{"compound": "W2C (tungsten semicarbide)", "space_group": "P-31m", "system": "vacancy-mediated migration of chromium, on W's site, paired with a vacancy of W", "method": "optB86b-vdW on r2SCAN geometries", "magnetic moment of Cr at the transition state [Bohr magnetons]": 0}